First-principles data

* AlN (aluminum nitride) in P63mc, hexagonal, lattice N atom given an initial recoil energy, wurtzite-type, 192-atom supercell at 0 K, one trajectory, recoil atom 4-fold coordinated by Al, launched with 39.1 eV along [-0.37 1 -0.63 0.32], 20° from head-on with a bonding partner, Al atom 1.8 Å along the launch line and 0.7 Å off it: r2SCAN molecular dynamics recoil atom kinetic energy after 2.42 fs 33.27 eV, recoil atom kinetic energy after 3.41 fs 25.68 eV, recoil atom kinetic energy after 5.59 fs 11.43 eV, recoil atom kinetic energy after 7.84 fs 13.98 eV, recoil atom kinetic energy after 11.87 fs 11.30 eV, recoil atom kinetic energy after 17.14 fs 10.52 eV
* polar Pca2₁ phase of HfO2 with 3.12 cat.% Al and 3.12 cat.% Nb, zero pressure, one Hf30AlNbO64 SQS: DFT (LDA) direction-averaged clamped-strain static permittivity 21.8, static relative permittivity ε_r along the long axis a at constant strain 19.3, clamped static relative permittivity along b 24.0, static k value along the polar c axis at fixed strain 21.9
* TiSi (titanium monosilicide) in Pnma, orthorhombic, platinum incorporated on the titanium sublattice (Pt_Ti): DFT-PBEsol (remark: not checked against measurements) formation energy above that of the most favorable Pt site, at the Ti-rich extreme where the formation energy of a native defect falls to zero 4.12 eV, formation energy above that of the most favorable Pt site, at the Si-rich extreme where the formation energy of a native defect falls to zero 0.00 eV, formation energy relative to the most stable Pt site, at the midpoint of the chemical potential range 0.79 eV
* HfN (hafnium nitride) in Fm-3m, cubic, aluminum diffusing by the vacancy mechanism, substituting for Hf, as a complex with a vacant Hf site: DFT-r2SCAN (remark: this method missed its lab check) activation energy of diffusion at a fixed vacancy concentration 4.05 eV
* SiO2 (silica) in P3121, trigonal, low-quartz structure, stretched by the same strain along both in-plane axes of (0001), thickness free to change: DFT-r2SCAN length of the most stretched Si–O bond at 24% biaxial strain 1.696 Å, length of the most stretched Si–O bond at 26% biaxial strain 1.709 Å, length of the most stretched Si–O bond at 28% biaxial strain 1.725 Å, length of the most stretched Si–O bond at 30% biaxial strain 1.743 Å, length of the most stretched Si–O bond at 32% biaxial strain 1.761 Å
* clean InAs(001)-c(4×4)β, reaction 2 As (top layer) → As2(g) + a dimer vacancy (desorption of a group V dimer) at the two atoms of one dimer (bare As and bare As), the dimer is the middle one of its block, 1.48 nm² cell: RPBE//r2SCAN+rVV10 (remark: not checked against measurements; for the first to leave a perfect terrace; no saddle was found) E_a 2.88 eV
* a-SiO2 (1 OH per 6 Si, Si36O75H6 supercell), one Ar atom, in one cell's bottleneck window, ringed by 10 silicon and 10 oxygen atoms, centered 0.64 Å from the nearest atom of the unperturbed matrix, closest approach 2.32 Å between argon and hydrogen: r2SCAN+rVV10 (remark: the glass is a bond-switching model) length of the activated jump 6.5 Å, maximum displacement of any glass atom between the initial and final states of the hop 0.3 Å, ΔE‡ for that one hop from the shallower to the deeper site (coarser settings) 1.69 eV, E_TS − E(deeper site) for that single hop at coarser settings 1.91 eV
* gas-phase dissociation SnMe3F⁺ → SnMe2F + CH3⁺: ωB97M-V//ωB97X-D3(BJ) (remark: not checked against measurements) E_diss at 0 K 3.48 eV
* AlAs (aluminum arsenide), nitrogen incorporated on the arsenic sublattice (N_As), 1e20 neutral defects per cm³ at 300 K, in the relaxation time approximation: PBEsol (partly with r2SCAN force constants) + T-matrix and Boltzmann transport (remark: the same calculation in r2SCAN missed its lab check) frequency below which phonons carry 50% of the heat 1.5 THz, phonon mean free path Λ corresponding to a normalized cumulative thermal conductivity of 50% 470 nm
* the gas-phase dissociative electron attachment e⁻ + HfPh(OMe)3 → Hf(OMe)3 + Ph⁻: ωB97M-V//ωB97X-D3(BJ) (remark: not checked against measurements) thermodynamic threshold (T = 0 K) 2.78 eV
* a 6-atom Al cluster on bare β-Si3N4(0001), unreacted with the surface: rev-vdW-DF2 (remark: the same calculation in r2SCAN+rVV10 missed its lab check; the surface is metastable, as it has a lower form; the flat form isn't level) energy of the heaped or upright form less the flat-lying form 0.63 eV
* gas-phase dissociation InEtCl → InEt + Cl: CCSD(T)//ωB97X-D3(BJ) (remark: not checked against measurements) BDE at 0 K 2.81 eV
* Ti in P63/mmc, in shear on (10-10) along [-12-10], other stresses relaxed: RPBE (remark: the same calculation in r2SCAN missed its lab check; in r2SCAN the structure is unstable, or nearly so, even before it's strained; sensitive to the electronic smearing; earlier instabilities weren't tested) τ_ideal (true shear stress, first peak) 3.17 GPa
* Co (cobalt) in Fm-3m, cubic, mode I cleavage on (100), cut across the 1.73 Å interlayer gap: DFT-PBEsol broken-bond density 66.5 per nm², constrained (uniaxial-strain) modulus M normal to the plane 346 GPa
* one Pb atom on free-standing pristine monolayer InSe: rev-vdW-DF2 on r2SCAN+rVV10 geometries (remark: not checked against measurements) energy barrier for passing through the monolayer from the landing site 1.83 eV
* isolated neutral B–B atom pair, lowest state found, V(r)/(Z_1Z_2e²/4πε_0r): scalar-relativistic r2SCAN (remark: not checked against measurements) φ(r = 0.6 Å) 0.0868, φ(r = 0.7 Å) 0.0664, φ(r = 0.8 Å) 0.0491, φ(r = 0.9 Å) 0.0339, φ(r = 1 Å) 0.0202, φ(r = 1.1 Å) 0.00689
* monoclinic hafnium oxide in P21/c, monoclinic, silicon-vacancy pair (Si_Hf–V_Hf), lowest-energy configuration for each charge state: DFT-HSE06 (remark: the supercell may bias an open shell's anisotropy; not checked against measurements) strain derivative of the defect formation energy, dE_f/dε, for biaxial tension in the (001) plane, q = -3, E_F at the VBM -175 meV/%, formation energy change per unit tensile strain under [100] uniaxial stress, q = -3, E_F at the valence band maximum -151 meV/%
* graphite(0001), one impact of a neutral 30 eV Ar atom, incident along the normal, on a line that passes 0.70 Å from C at the top and 0.72 Å from C at the top, slab at 0 K, depths below the host's highest atom, negative above it: r2SCAN molecular dynamics (remark: one trajectory, not a mean) projectile depth d(t = 71 fs) -1.32 Å, projectile depth d(t = 96.4 fs) -1.97 Å, projectile depth d(t = 118 fs) -2.58 Å, projectile depth d(t = 137.3 fs) -3.18 Å, projectile depth d(t = 156.9 fs) -3.81 Å
* SiCl* + * → Cl* + Si* on Si-terminated tetragonal WSi2(112), with * a surface site: r2SCAN+rVV10//rev-vdW-DF2 (remark: not checked against measurements) reaction energy E_rxn, non-interacting separate adsorbates -0.56 eV
* splitting of adsorbed SiH2Cl into adsorbed SiHCl and one hydrogen adatom on the silicon-terminated (210) face of HfSi (axis lengths b < c < a): RPBE//rev-vdW-DF2 energy barrier for the surface reaction from the adsorbed initial state 0.32 eV
* NiAl (nickel monoaluminide) in Pm-3m, cubic, suspended (110)-oriented film, 3.04 nm in thickness,, slab of 15 atomic layers, ordered F adlayer (8.6 atoms/nm²) on the top surface: DFT-r2SCAN relaxed interlayer distance between layers 1 and 2 from the top 2.057 Å, relaxed interlayer distance between layers 2 and 3 from the top 2.023 Å, relaxed interlayer distance between layers 3 and 4 from the top 2.028 Å
* a-InGaZnO (In:Ga:Zn = 1:3:2), O atom (bonded to 1 In and 3 Zn; 3.98 Å from the defect) at an O vacancy holding one H (charge -1; as H on metal; the missing O was bonded to 1 In and 3 Ga; nearest metals Ga at 1.8 Å, Ga at 2.2 Å, In at 2.2 Å, Ga at 2.4 Å and Ga at 3.0 Å): DFT-r2SCAN (remark: such values missed their lab check; a learned potential made the glass; metals trap two of the electrons, and in HSE06 such forms are almost never as stable as charge +1; includes a lasting rearrangement of the glass) electric quadrupole coupling constant C_Q of the O-17 nucleus 1.89 MHz, quadrupolar asymmetry 0.43
* amorphous InGaZnO4 (a-InGaZnO4), O atom (bonded to 1 In, 1 Ga and 2 Zn; to 1 In and 3 Zn without the defect; 3.86 Å from the defect) at an O vacancy (charge +2; the missing O was bonded to 2 In, 1 Ga and 1 Zn; nearest metals Ga at 2.1 Å, In at 2.4 Å, Zn at 2.6 Å, In at 2.8 Å and Zn at 3.2 Å): DFT-r2SCAN (remark: not checked against measurements; a learned potential made the glass; includes a lasting rearrangement of the glass; without the cell's charged background, about 0.2 eV higher per unit of positive charge; with the core hole its sign may differ) O 1s binding energy shift in the initial-state approximation, relative to the O mean in the pristine film -0.13 eV, initial-state chemical shift of the O 1s XPS binding energy from the same atom's defect-free value 0.09 eV
* gaseous N2H2, name: diazene: ωB97X-D3(BJ) Hirshfeld group charge of each NH 0.00 e